gaseous Ni(PH3), name: (phosphine)nickel by ωB97M-V//ωB97X-D3(BJ) (remark: not checked against measurements) -> anion vertical detachment energy 0.91 eV
bare Mo(110), reaction tBuCOOH → C5H9O2* + H* (by C-H scission; tBuCOOH = pivalic acid), 1.12 nm² cell by rev-vdW-DF2//r2SCAN+rVV10 (remark: r2SCAN+rVV10 missed its lab check on barriers) -> activation barrier (from the adsorbed state) 0.89 eV, transition-state energy (relative to the separated reactants) -0.98 eV